Calculated properties

Calculations on V2Ru5Ir (Cm) with r2SCAN yield a mean Bader basin volume (V) of 9.2 Å³, a mean Bader basin volume (Ru) of 14.7 Å³ and a mean Bader basin volume (Ir) of 16.2 Å³.
Calculations on LaScNi2 (R-3m) with r2SCAN yield a mean Bader basin volume (La) of 23.6 Å³, a mean Bader basin volume (Sc) of 12.7 Å³ and a mean Bader basin volume (Ni) of 22.0 Å³.